Computed values

optB86b-vdW run on parallel bilayer of CdCl2 on GaSe midway between AbbA BcA and AbbA CaB stacking, sites labeled bottom to top, uppercase for anions and lowercase for cations, strained to the same lattice parameter (remark: not checked against measurements; sensitive to the choice of valence shells) finished: energy difference from the AbbA BcA-stacked bilayer = 12.79 meV per unit cell, d_int (distance between the layers' facing atomic planes) = 3.228 angstrom